r2SCAN+SOC run on Ag2 Al3 La1 (P6/mmm), Y atom occupying a La lattice site, 1 in 9 (remark: doubtful: it includes the strain energy of another functional's geometry) finished: substitution energy = 0.36 eV
r²SCAN run on Au1 Cu2 La1(11-20) surface (R3m), 8.6 Å film finished: average distance from each atom to its closest neighbor = 2.641 angstrom, slab thickness between the outermost nuclei = 6.469 angstrom, minimum distance between any two atoms = 2.441 angstrom
MACE-MPA-0 (machine-learned potential) run on Ge3 Ni1 Sr1 (I4mm), neutral Sr vacancy, 25-atom cell, from the pure elements finished: E_f = 2.68 eV
PET-MAD-S 1.6 (machine-learned potential) run on Ba4SiGe (R-3m) finished: ΔEf = -0.56 eV per atom
PBEsol run on Ba2 Hf1 O4 (I4/mmm) finished: volume = 16.5 Å³/atom
r²SCAN run on Cr3MoC2 (Fmm2) finished: average distance between Mo and its 4 nearest neighbours = 2.202 angstrom
PET-OMat-S (machine-learned potential) run on Ga1 N4 Sc2 Y1 (Pm), Ti atom occupying a Sc lattice site (site 2 of 2), 1 in 8 finished: substitution energy = 0.30 eV
HSE06 run on In2Ge2O7 (Fd-3m), As substituting for O (4-fold site), 1 in 28 (remark: doubtful: the cell isn't fully relaxed) finished: computed width of the largest electronic gap close to EF = 1.336 eV, computed highest occupied to lowest unoccupied eigenvalue gap = 1.336 eV, total spin magnetic moment of the cell = 1 μB, highest spin magnetic moment among all atomic sites = 0.298 μB [experiment: undoped In2Ge2O7 (C2/m): band gap = 4.43 eV]
MS-B86bl run on orthorhombic CuGeO3 (Pmma), C substituting for Ge, 1 in 6 (remark: not the ground state) finished: computed highest occupied to lowest unoccupied eigenvalue gap = 0.000 eV
HSE06 run on Mg1 Ni1 Pd3 Pt4 (Fmm2) (remark: doubtful) finished: energy of mixing ΔE_mix (reference states: MgPt4Pd4 and MgPt4Ni4, both in space group I4/mmm) = -33.55 meV atom⁻¹
r²SCAN run on Au1 Ca2 Ga1 (P4/mmm) finished: DOS within ~0.2 eV of EF = 0.530 states/eV per atom, G_Hill = 24.30 GPa, Hill-averaged Young's modulus = 62.32 GPa, second-order elastic constant C11 = 72.33 GPa, second-order elastic constant C12 = 34.33 GPa, second-order elastic constant C13 = 39.46 GPa
SevenNet-0 (machine-learned potential) run on Co5 Mn1 Ta4 V2 (Amm2) finished: G_Hill = 46.55 GPa, Hill-averaged Young's modulus = 129.7 GPa, highest Γ-point phonon frequency of the simulation cell = 267.9 cm^-1, energy of mixing ΔE_mix (reference states: Ta2VMn3 and Ta2VCo3, both in space group P63/mmc) = 9.673 meV atom⁻¹, isotropic Poisson ratio (VRH) = 0.393, longitudinal sound speed in the polycrystalline material = 4.664 km/s